Calculated properties

Crystal & Symmetry & Functional & Remark & E$_f$ [eV atom⁻¹] \\
\hline
monoclinic Ta-Mo-W compound TaMoW$_2$ & No. 10 & WC & doubtful: it includes the strain energy of another functional's geometry & -0.08 \\
orthorhombic CuSn$_3$O$_4$ (copper tin oxide) & No. 38 & rVV10 & - & -1.19 \\
monoclinic SnPt$_2$S$_2$Se$_4$ & No. 12 & HSE06+D3(BJ) & - & -0.52 \\
monoclinic Cs$_3$RbPd$_2$Te$_4$ (cesium rubidium palladium telluride) & No. 5 & r2SCAN meta-GGA & - & -0.97 \\
monoclinic Tl$_2$HfBr$_2$I$_4$ & No. 12 & LAK & doubtful: it includes the strain energy of another functional's geometry & -1.30 \\
trigonal Al$_3$PAsSb & No. 156 & DFT (PBEsol) & - & -0.32 \\
Pb3SnS4 & C2/m & DFT (PBEsol) & - & -0.54 \\
monoclinic Ce$_2$Co$_2$Si$_3$Ge$_3$ & No. 5 & DFT-LDA & - & -0.70 \\